Calculated properties

Sr4LiB3N6 in Im-3m, No. 229 | diffusion Monte Carlo on cohesion (with LDA's fixed nodes) | E_coh (DMC): 5.20 eV per atom
stibnite diantimony trisulfide | r2SCAN, of the electrons alone, at long wavelengths | refraction index: 3.342 | linear birefringence: 0.907 [lab value: refractive index 4.49 (stibnite, single crystal, at 589 nm, smaller of two measured principal indices), size of the birefringence 0.75 (stibnite, single crystal, at 589 nm, difference of two measured principal indices)]
AlNi4La2Si3 in P4mm, No. 99 | r²SCAN | G-modulus: 50 GPa | Young's modulus (Y): 131 GPa
CuNaS2 (010) in Pnnm, No. 58 | r²SCAN | ionization potential: 6.23 eV
ilmenite silver metaantimonate (0001) in R-3, No. 148 | r²SCAN | specific surface energy: 0.29 J m⁻²
CuCo2Fe8 (001) in C2/m, No. 12 | r²SCAN | work function φ: 4.09 eV
ZnMgO2 in P3m1, No. 156 | HSE | E_f: -2.13 eV per atom
GaMgCe in P-62m, No. 189 | r²SCAN | E_f: -0.49 eV per atom
Pt2LaSi (110) in Cmcm, No. 63 | r²SCAN | work function φ: 2.89 eV
CoScSi3 in Cmmm, No. 65 | r²SCAN | bulk modulus K: 139 GPa
CoMnSi2 (001) in P21, No. 4, without spin polarization | GGA-PBEsol | work function φ: 4.82 eV
KSbB2O6 in Cc, (010) surface | r²SCAN | specific surface energy: 1.00 J m⁻²
MnLiRb2H6 in P-3m1, No. 164 | r²SCAN | G-modulus: 11 GPa | Young's modulus (Y): 28 GPa
Cs2SiS3 in C2/m, No. 12 | HSE | calculated direct band gap: 4.08 eV
barium orthovanadate (10-11) in R-3m, No. 166 | r2SCAN+rVV10 | specific surface energy: 0.82 J m⁻²
Sn3Fe2Mn (110) in Cmmm, No. 65 | r²SCAN | specific surface energy: 1.00 J m⁻²
TaLaCa2O6 in Pc, No. 7 | r²SCAN | E_f: -3.45 eV per atom
Au2SrSe2 in I41/amd, No. 141 | AMSET (on r2SCAN's bands) | electron mobility in the cell: 29.0 cm²/Vs | μp in the cell: 20.5 cm²/Vs
In3LaS6 in P21/m, No. 11, gap: HSE06, wavelength: 589, thickness: 500 | r2SCAN with independent particles and HSE06's gap | polarization-dependent absorption edge shift: 0.48 eV | linear absorption coefficient at a wavelength of 589 nm: 1.03 per μm | maximum theoretical power conversion efficiency (PCE) of a solar absorber layer 500 nm thick: 18.8 % | ε∞ (IPA): 7.33
Al2Zn10Ca in Fmmm, No. 69 | r²SCAN | crystallographic density Dx: 6.06 g/cm3 | decomposition energy ΔEd (compound minus competing phases): 49 meV atom⁻¹ | crystal binding energy relative to isolated atoms: 1.98 eV per atom | density of states at the Fermi level: 0.22 per eV per atom
CoMnB3 (170) in Cmcm, No. 63 | r²SCAN | work function φ: 4.92 eV
W7Hf in Im-3m, No. 229 | r²SCAN | G-modulus: 130 GPa | Young's modulus (Y): 340 GPa
MoHf3N4 in Pm-3m, No. 221, without spin polarization | r²SCAN | calculated band gap: 0.00 eV
ThPtS2 in P3m1, No. 156 | HSE | calculated band gap: 0.53 eV